Computed values

PBEsol gives O<sub>6</sub>SnSr<sub>2</sub>Ti (space group P4/mmm, no. 123) (remark: doubtful) a hole mass (harmonic mean over directions) of 1.086 m_e.

optB88-vdW predicts that NbO<sub>5</sub>Ta (space group P2/m, no. 10) (under biaxial strain of +1.2% in the (001) plane) (remark: doubtful) has a hole mass (harmonic mean over directions) of 4.726 m_e.

PBEsol predicts that SSe<sub>4</sub>Zn<sub>5</sub> (space group R3m, no. 160) (under biaxial strain of -0.5% in the (0001) plane) has a hole mass (harmonic mean over directions) of 0.252 m_e and an energy relative to the unstrained cell of 0.702 meV/atom.

PBEsol predicts that GaAl2B2N5 (space group Cm) (+1% uniaxial strain along [001]) (remark: doubtful) has a hole mass (harmonic mean over directions) of 0.812 m_e.